formula  case  theory  remark  result
surface reaction C$_{2}$H$_{5}$(ads) + O(ads) → C$_{2}$H$_{4}$(ads) + OH(ads) on Co(0001)  -  RPBE//rev-vdW-DF2  not checked against measurements  reaction energy (each species adsorbed separately) 0.00 eV
bond cleavage in (CH3)2NNH2* yielding CH3N(CH2)NH2* and H* on the Mo/N-terminated (001) facet of β-phase Mo2N  -  rev-vdW-DF2  not checked against measurements  reaction energy (each species adsorbed separately) -0.49 eV
formation of CO* and an adsorbed hydrogen atom from HCO* on silicon-terminated C49-type TiSi$_{2}$(021) (Miller indices for a < c < b)  -  rev-vdW-DF2  not checked against measurements  reaction energy (each species adsorbed separately) -0.04 eV
amorphous Si$_{3}$N$_{4}$ with 4.3 NH$_{2}$ and 4.3 NH per 100 Å² of surface  reaction Ru(dmbd)(CO)3 → RuC9H10O3(NH2)* (in which the surface's Si-N bond parts, with what it took from the surface in brackets; Ru(dmbd)(CO)3 = tricarbonyl(2,3-dimethylbutadiene)ruthenium), slab cell with a surface area of 1.16 nm²  r2SCAN+rVV10  not checked against measurements; its edge-sharing tetrahedra may be unusually reactive; one patch of a glass that a learned potential made; the slab has a lower form  reaction energy (from the separated reactants to the adsorbed products) -0.59 eV
reaction CoCp(CO)2* → Co(cyclo[CCHCHCHCH])(CO)2* + H* on Co/Si-terminated CoSi(100)  -  RPBE//rev-vdW-DF2  this method puts whole depositions too far uphill  reaction energy (each species adsorbed separately) -0.13 eV
elementary step AlH$_{3}$F* + * → AlH$_{2}$F* + H* on Ru(0001)  -  rev-vdW-DF2  this method puts whole depositions too far uphill  reaction energy (each species adsorbed separately) 0.00 eV
Zn(C$_{2}$H$_{5}$)* + WF$_{6}$* → Zn(C$_{2}$H$_{5}$)F* + WF$_{5}$* on W(110)  -  r2SCAN+rVV10//rev-vdW-DF2  this method puts whole depositions too far uphill; an adsorbed state has a lower form, perhaps behind a barrier; an adsorbate has partly split  reaction energy (each species adsorbed separately) -1.94 eV
a-SiO$_{2}$ (F coverage: 4.1 nm⁻²)  reaction F* + HfCp(NMe2)3 → NMe2* + Hf(C5H5)F(NMe2)2 (HfCp(NMe2)3 = (cyclopentadienyl)tris(dimethylamido)hafnium), slab cell with a surface area of 1.45 nm²  ωB97M-V//r2SCAN+rVV10  not checked against measurements; one patch of a glass that a learned potential made; the slab has a lower form  reaction energy (from the separated reactants to the adsorbed products) -1.36 eV; reaction energy (from the separated reactants to the separated products) -0.67 eV; desorption energy of the gaseous product 0.69 eV